{"formula": "Zn on Sn's site in free-standing monolayer SnS (puckered)", "xc": "HSE06", "remark": "the defect holds the carrier little better than the perfect sheet does; an unsure charge correction; such values missed their lab check", "E(2+/0) - E_VBM [eV]": 0.10, "E_CBM - E(2+/0) [eV]": 2.13, "vacuum-aligned ε(+2/0) [eV]": -5.11}
{"formula": "amorphous Ga-Zn oxide (Ga:Zn = 1:2)", "case": "O atom (bonded to 2 Ga and 2 Zn at 1.86 to 2.15 Å), defect-free, quenched sample 1", "xc": "r²SCAN with semicore states", "remark": "such values missed their lab check; a learned potential made the glass; the sign means little, as η is near 1", "¹⁷O quadrupole coupling C_Q (eQV_zz/h) [MHz]": -2.06}
{"formula": "amorphous SiO2 with 4.1 Si-CH3 per nm²", "case": "reaction C-H* + RuO4 → C-(RuO4·H)*, 1.45 nm² cell, gas at 10 Pa", "xc": "transition-state theory on ωB97M-V//r²SCAN+rVV10", "remark": "r2SCAN+rVV10 missed its lab check on sticking probabilities; a lower, reacted state exists; may include the release of crowding strain; one patch of a glass that a learned potential made; the product can fall back, so it assumes a further step that takes 1 s; the slab may have a lower form", "log10(net TOF / s⁻¹) at 150 °C, without competing reactions": -9.1, "log10(net TOF / s⁻¹) at 250 °C, without competing reactions": -7.3, "log10(net TOF / s⁻¹) at 350 °C, without competing reactions": -6.1, "log10(net TOF / s⁻¹) at 450 °C, without competing reactions": -5.2}
{"formula": "gas-phase electron-impact dissociative ionization CF3CH2OH + e⁻ → H⁺ + CF3CHOH + 2e⁻", "case": "parent molecule: 2,2,2-trifluoroethanol", "xc": "PBE0-D3(BJ)//ωB97X-D3(BJ)", "thermochemical threshold at 0 K [eV]": 17.52}
{"formula": "CH3I/β-Mo2N(001) (mixed Mo/N termination)", "xc": "optB88-vdW//rev-vdW-DF2", "remark": "the same calculation in rev-vdW-DF2 missed its lab check", "ΔE_ads (negative for stable adsorption) [eV]": -1.15, "formation energy E_f with respect to gaseous CH4, HI and H2 [eV]": -0.52}
{"formula": "4-monolayer-thick WS2 nanosheet in an AbA-BcB-AbA-BaB arrangement", "case": "sites lettered from the bottom, anions in capitals", "xc": "r²SCAN+rVV10", "interlayer distance between the facing atomic planes of layers 1 and 2 from the bottom [Å]": 3.128, "interlayer distance between the facing atomic planes of layers 2 and 3 from the bottom [Å]": 3.120, "interlayer distance between the facing atomic planes of layers 3 and 4 from the bottom [Å]": 3.136}
{"formula": "a 3-atom Ru cluster on Ge(100)-(2×1), with one H on each dimer atom", "case": "lowest form found, including any reaction with the surface", "xc": "r²SCAN+rVV10", "remark": "it reacts with the surface, and a lower structure may well be missing", "shortest Ru-Ru distance in the cluster [Å]": 2.74, "distance to the nearest surface H atom [Å]": 1.57, "net Bader charge of the cluster [e]": -0.13, "cluster-projected net spin moment, Hirshfeld scheme [Bohr magnetons]": 0.0, "E_adh (vs. isolated cluster at its as-adsorbed geometry, positive if bound) [eV]": 10.12}
{"formula": "the gas-phase insertion SiCl4 + SiCl2 → Si2Cl6", "xc": "ωB97M-V//ωB97X-D3(BJ)", "ΔHr(T = 298 K) [kJ/mol]": -129.5, "Gibbs free energy change for the reaction at 100 °C and 1 bar [kJ/mol]": -65.7, "Gibbs free energy change for the reaction at 200 °C and 1 bar [kJ/mol]": -47.4, "Gibbs free energy change for the reaction at 300 °C and 1 bar [kJ/mol]": -29.1, "Gibbs free energy change for the reaction at 400 °C and 1 bar [kJ/mol]": -10.9}
{"formula": "Zn-Si co-doped wurtzite Al0.67Sc0.33N with 2.08% Zn and 2.08% Si on the cation sites", "case": "stress-free, one quasi-random Al30Sc16SiZnN48 cell", "xc": "HSE06", "c-axis longitudinal acoustic velocity with piezoelectric stiffening [km/s]": 8.77}
{"formula": "β-ZrF4(100) carrying one extra ZrF4 formula unit", "case": "ligand transfer F* + Al(CH3)3 → CH3* + AlF(CH3)2, which hands CH3 to the added Zr atom (originally bonded to 6 F), 1.54 nm² cell", "xc": "rev-vdW-DF2//r²SCAN+rVV10", "remark": "not checked against measurements", "ΔE_ads before reaction (negative if bound) [eV]": -1.05, "energy of the adsorbed product state with respect to the separated reactants [eV]": -1.34, "E_rxn for the most stable form of the surface found, isolated reactants to isolated products [eV]": 0.26}
{"formula": "(111)-oriented CoSi2 with a bare surface ending in the atomic planes Si, Co, Si", "case": "S atom (in FS; bonded to F, and to Si and Co of the surface) of reacted SF4 (split into FS (on Co and Si) and 3 × F (on Si)), coverage 0.91 per nm²", "xc": "RPBE ΔSCF on r²SCAN+rVV10 geometries", "remark": "its lab check passed, but had no case like this; other products may be lower", "S 2p3/2 binding energy (referenced to the Fermi level, calibrated to one measured line) [eV]": 163.12}
{"formula": "hydroxylated wurtzite ZnO(0001) (5.6 bridging OH nm⁻²)", "case": "reaction O-H* + SnMe4 → O-SnMe3* + CH4 (first ligand exchange), 1.08 nm² cell", "xc": "r²SCAN+rVV10", "remark": "the polar slab has an unscreened field", "ZPE correction to the activation barrier, relative to the adsorbed state [eV]": -0.02, "ΔZPE of the transition state relative to the separated reactants [eV]": -0.02, "zero-point vibrational contribution to ΔE_ads in the pre-reaction state [eV]": 0.00, "change in zero-point energy from the separated reactants to the separated products [eV]": -0.04}
{"formula": "gas-phase reaction Mo((CH3)3CN)2(N(CH3)2)2 → Mo((CH3)3CN)2(N(CH3)2) + N(CH3)2", "xc": "ωB97M(2)//PBE0-D3(BJ)", "remark": "not checked against measurements", "ΔHr(T = 298 K) [kJ/mol]": 318.2}
{"formula": "clean (110) facet of W", "case": "reaction [C5H7O2]* + Mo(NMe2)4 → NMe2* + [C5H7O2]Mo(NMe2)3* (Mo(NMe2)4 = tetrakis(dimethylamido)molybdenum) at a full inhibitor layer of acetylacetone (enol) (bound by Hacac → C5H7O2* + ½ H2; 2.7 per nm²), less one molecule per cell,, 1.48 nm² cell, gas at 10 Pa", "xc": "transition-state theory on optB88-vdW//r²SCAN+rVV10", "remark": "not checked against measurements; from a constrained structure, not a true saddle; its electronic state is in doubt; with estimated vibrations", "log10(net TOF / s⁻¹) at 150 °C, without competing reactions": -24.2, "log10(net TOF / s⁻¹) at 250 °C, without competing reactions": -20.7, "log10(net TOF / s⁻¹) at 350 °C, without competing reactions": -18.3}
{"formula": "anatase TiO2 supercell of 16 formula units with 2 Ti replaced by Y and 1 O vacancy", "case": "lowest arrangement found, stress-free, space group P1", "xc": "DD-PBE0 on r²SCAN+rVV10 geometries", "remark": "not checked against measurements; the anatase cell is probably only metastable", "computed bandgap [eV]": 3.8}
{"formula": "aluminum nitride AlN", "case": "hydrogen-vacancy pair (H_i–V_Al), charge -1, spin 1/2, about Cs symmetry, nucleus: N with 4 Al at 1.89 to 1.93 Å, 2.87 Å from the atom with the most spin, mean of 2 alike", "xc": "DD-PBE0 on HSE06 geometries", "isotropic ¹⁴N hfcc [MHz]": 3.98, "¹⁴N dipolar HFCC A_dip (A∥ = A_iso + 2A_dip) [MHz]": 2.14, "e²Qq/h (¹⁴N) [MHz]": 0.13, "spin-up minus spin-down electron count in the atom's Voronoi cell [electrons]": 0.037}